DFT results

Task: estimate the mBEEF result for Y6IrRhO14 in C2 (remark: doubtful: it includes the strain energy of another functional's geometry).
Answer: energy of formation -2.94 eV per atom

Task: estimate the r2SCAN+SOC result for NaBaAgSnSe4 in I-4.
Answer: energy of formation -1.10 eV per atom

Task: estimate the DFT-LDA result for a two-dimensional crystal of HfSe2 in R-3m (number of layers: 1).
Answer: energy of formation -1.27 eV per atom

Task: estimate the HSE06+D3(BJ) result for a sheet of HfSTe in P2/m (1 layer) (remark: doubtful: it includes the strain energy of another functional's geometry).
Answer: energy of formation -1.24 eV per atom

Q: What does r²SCAN give for ordered Mg0.25Cd0.75S0.5Se0.5 in R3m?
A: The energy of formation is -0.98 eV per atom.

Task: estimate the SevenNet-0+D3(BJ) (machine-learned potential) result for HfP2O6Cl2 in P-3m1.
Answer: energy of formation -2.41 eV per atom

Q: What does r²SCAN give for ZrV4Ru5 in P4/mmm?
A: The energy of formation is -0.36 eV per atom.

Q: What does r²SCAN give for Cs2CaZn2Se4 in C2/m?
A: The energy of formation is -1.41 eV per atom.

Q: What does PET-OMat-S (machine-learned potential) give for NaRhSe2 in R3m?
A: The energy of formation is -0.68 eV per atom.

Q: What does r²SCAN give for KAuI4 in P21/c?
A: The energy of formation is -0.80 eV per atom.

Task: estimate the rVV10 result for W2Sn2Te3S5 in P1.
Answer: energy of formation -0.23 eV per atom

Task: estimate the MACE-MPA-0 (machine-learned potential) result for InNbO4 in C2/m.
Answer: energy of formation -2.32 eV per atom

Q: What does r2SCAN+D3(BJ)-ATM give for AgCu4 in C2/m?
A: The energy of formation is 0.09 eV per atom.

Task: estimate the r2SCAN-L result for Hf2PdSi2 in C2/m (remark: doubtful: it includes the strain energy of another functional's geometry).
Answer: energy of formation -0.78 eV per atom

Task: estimate the GGA-PBEsol result for ordered Mg0.5Cd0.5S0.25Te0.75 in Cm.
Answer: energy of formation -0.68 eV per atom

Task: estimate the DFT-LDA result for LaAsP in P21/c (remark: doubtful: it includes the strain energy of another functional's geometry).
Answer: energy of formation -1.06 eV per atom